Formula; Space group; System; Method; Remark; Result
molybdenum monocarbide; P-6m2; Ge impurity, rich limits from the elemental reference phases or the onset of spontaneous vacancy formation, neglecting secondary compound phases; PBEsol on r²SCAN geometries; the same calculation in r2SCAN missed its lab check; "equilibrium activation energy for diffusion by the C vacancy mechanism, relative to its most stable site (Mo-rich limit) 4.17 eV; activation energy for C-vacancy-mediated diffusion at equilibrium under C-rich conditions, referenced to the most stable site 4.62 eV"
tantalum monocarbide; Fm-3m; Ga impurity, rich limits from the elemental reference phases or the onset of spontaneous vacancy formation, neglecting secondary compound phases; RPBE on r²SCAN geometries; the same calculation in r2SCAN missed its lab check; "equilibrium activation energy for diffusion by the C vacancy mechanism, relative to its most stable site (Ta-rich limit) 4.38 eV; activation energy for C-vacancy-mediated diffusion at equilibrium under C-rich conditions, referenced to the most stable site 5.63 eV"
zirconium monocarbide; Fm-3m; Cd impurity, rich limits from the elemental reference phases or the onset of spontaneous vacancy formation, neglecting secondary compound phases; r²SCAN; this method missed its lab check; "equilibrium activation energy for diffusion by the C vacancy mechanism, relative to its most stable site (Zr-rich limit) 3.27 eV; activation energy for C-vacancy-mediated diffusion at equilibrium under C-rich conditions, referenced to the most stable site 4.73 eV"